DFT results

Within r²SCAN, Nb-doped β-Ga2O3 (C2/m, 4.17% of Ga sites substituted, 1.6×10²¹ cm⁻³) (dopants: neutral and periodic, site neighbors: 6 O, lattice: undoped r2SCAN, site symmetry: m, SOC: off) (remark: the same calculation in HSE06 missed its lab check; dopant states pin the Fermi level, so the carrier count is an estimate) is found to have a rigid-band electron optical mass along [100] of the dopant-free host at the same carrier concentration of 0.387 mₑ, a m*_opt along b (rigid-band model of the undoped host at the same electron density) of 0.381 mₑ and an electron optical effective mass perpendicular to both a and b from the rigid bands of the pristine host at equal carrier density of 0.371 mₑ.